DFT results

We ran PBEsol on randomly placed Si atoms on W sites in cubic W (No. 229) (12.0 defects per 100 lattice sites) and found that its mass density is 18.1 g/cm3 and its relative volume difference from the pristine crystal with the same number of sites (uncertain by 0.5 percentage points or more) is -2.2 %.
We ran r2SCAN+rVV10 on the reaction Si-N + NH3 → Si-NH2 + H-N of one molecule with one Si-N bond in amorphous SiBCN with 8% H (modelled as Si28B24N54C8H10) (at one 1.74 Å bond picked as typical, with the attacked Si bonded to 4 N, and the leaving N to 1 B and 2 Si at angles of 116° and 121° to the bond) (remark: this method missed its lab check on reaction energies; the glass is a bond-switching model; other bonds change too; this glass's gap and easiest reactions may be those of defects; the attacked bond doesn't fully break) and found that its ΔE_rxn (vs. free molecule + empty glass, negative = favourable) is 1.63 eV.
We ran HSE06 on Mg on Si's site next to Sn on Si's site in α-quartz SiO2 (P3221) (net spin 1 μB at charge +1 and 0 μB at charge 0) (remark: it has rearranged away from the named sites; the same atoms are lower as another defect; such energies were too low in their lab check) and found that its classical (Franck-Condon) emission energy for radiative electron capture at charge +1 is 4.29 eV and its vertical absorption energy for exciting a valence band electron to the defect at charge +1 is 3.54 eV.
We ran r2SCAN+rVV10 on one CH4 molecule in organosilicate glass (SiCOH) with CH2 as a quarter of its bridges (modelled as Si32C16O48H32) (at one cell's bottleneck, in a ring of 10 Si, 3 C and 7 O atoms, centred 1.65 Å from the nearest atom of the undisturbed glass, closest contact H to H 1.86 Å, at the transition state) (remark: the glass is a bond-switching model) and found that its total Bader charge of the molecule is -0.01 e, its greatest distance between bonded atoms of the molecule is 1.093 angstrom, its maximum displacement magnitude among the glass matrix atoms is 0.93 angstrom and its strain energy of the glass network is 0.72 eV.
When the jump of one host Au atom into a neighboring Au vacancy in monoclinic AuAl (No. 11) (Au(2e, NN Al at 2.59 Å) → equivalent site, 2.93 Å hop, fractional displacement (-0.38, -0.5, -0.01), cell angle β = 92°) is calculated with RPBE + a wind-force scattering model (remark: the same calculation in r2SCAN missed its lab check), the electromigration wind-force coefficient K, Z*_wind × ρ, with j parallel to the jump vector (negative = force in the direction of electron flow) is -201 μΩ·cm.
We ran RPBE//rev-vdW-DF2 on the reaction MoCl2* + H* → MoCl* + HCl* on Mo/Si-terminated tetragonal MoSi2(110) and found that its ΔE‡ from the separately adsorbed reactants is 1.52 eV.
When a surface Hf atom (bonded to 6 O, and to O of the adsorbate; 1.6 Å below the adsorbate-free surface's top heavy atom; one of 2 alike) beside the adsorbed product of the step O-H* + Si(nPr)(OMe)3 → O-Si(nPr)(OMe)2* + MeOH on hydroxylated monoclinic HfO2(-111), with 2.3 terminal OH and 2.3 bridging OH per nm² (coverage 0.76 per nm²) is calculated with PBEsol ΔSCF on r2SCAN+rVV10 geometries (remark: its lab check passed, but had no case like this; the product may have lower forms; less sure for a transition metal in a compound), the hafnium 4f7/2 core-electron binding energy shift (ΔCEBE) from the same level in the substrate is 0.13 eV.
We ran rev-vdW-DF2 on WOF3(ads) → WF3(ads) + O(ads) on Si-terminated tetragonal WSi2(112) (remark: this method puts whole depositions too far uphill; the surface itself rearranges) and found that its ΔE_rxn (species adsorbed separately) is 0.64 eV.
We ran r2SCAN on an O atom (bonded to 1 In, 1 Ga and 2 Zn; 2.97 Å from the defect) at an O vacancy (charge +2; the missing O was bonded to 3 In; nearest metals In at 2.3 Å, In at 2.4 Å, In at 2.7 Å, Ga at 3.0 Å and Zn at 3.1 Å) in amorphous In-Ga-Zn-O (In:Ga:Zn = 4:2:3) (remark: such values missed their lab check; a learned potential made the glass; includes a lasting rearrangement of the glass) and found that its nuclear quadrupole coupling constant C_Q of ¹⁷O is 3.14 MHz and its η_Q is 0.42.
We ran r2SCAN+rVV10 on ZnO in the flat-layer P6_3/mmc-type hexagonal structure (planarity imposed), 16.7% of cation sites occupied by Mg (in-plane lattice fixed to that of wurtzite (0001) at -1% biaxial strain, one Zn40Mg8O48 special quasirandom structure) and found that its mean net Bader charge of Zn is 1.29 e, its mean net Bader charge of Mg is 1.74 e and its mean net Bader charge of O is -1.37 e.
When gas-phase VO(NH2)3 fragmenting into V(NH2)3 and atomic oxygen is calculated with ωB97M-V//ωB97X-D3(BJ) (remark: not checked against measurements; unsure, as CCSD(T) disagrees), the bond dissociation energy (BDE) at 0 K is 5.90 eV.
We ran PBEsol on rescaled r2SCAN geometries on a free-standing 0.85 nm thick (100) film of cubic TiN (No. 225) (4-atomic-layer-thick film) (remark: not checked against measurements) and found that its formation energy per atom relative to the parent bulk crystal at 0 K is 0.214 eV per atom and its (E − E_bulk)/A at 0 K (A the nominal surface area) is 1.55 J m-2.
We ran LAK on r2SCAN geometries on an O atom (of a hydroxyl; neighbours Zn at 2.05 Å (which has 5 O), Zn at 2.11 Å (5 O), In at 2.23 Å (5 O); H at 0.976 Å; 0.98 Å from the defect) at interstitial H (charge -1; as a hydroxyl; nearest metals Zn at 2.5 Å, Zn at 2.6 Å, Ga at 2.7 Å, In at 2.8 Å and Ga at 3.0 Å) in amorphous In-Ga-Zn-O (In:Ga:Zn = 2:1:1) (remark: such values missed their lab check; a learned potential made the glass; the structure isn't a minimum in HSE06; metals trap two of the electrons, and in HSE06 such forms are almost never as stable as charge +1; includes a lasting rearrangement of the glass) and found that its nuclear quadrupole coupling constant C_Q of ¹⁷O is -5.75 MHz and its η_Q is 0.43.
When the CH3CHCH adsorbate on Cu(111) is calculated with rev-vdW-DF2, the nearest-neighbour C_ads–Cu_surf distance is 1.99 angstrom, the d_max(C-H) within the adsorbate is 1.12 angstrom and the d_max(C-C) within the adsorbate is 1.50 angstrom.
When an H atom (neighbours Zn at 1.69 Å (which has 4 O), Zn at 1.73 Å (3 O); nearest O at 2.31 and 2.50 Å) at interstitial H (charge 0; as H on metal; nearest metals Zn at 1.7 Å, Zn at 1.7 Å, Zn at 2.4 Å, Zn at 2.7 Å and Zn at 2.8 Å) in amorphous In-Zn mixed oxide with a molar In-to-Zn ratio of 1:5 is calculated with r2SCAN (remark: a learned potential made the glass; this form is never the stable one in HSE06), the atomic s spin population ρ_s in the PAW sphere is 0.139 electrons.
When gaseous benzotriazole is calculated with binary-encounter-Bethe (BEB) theory on Hartree-Fock orbitals with an ωB97M-V threshold (remark: not checked against measurements), the E(σ_max) for electron-impact ionization is 80 eV.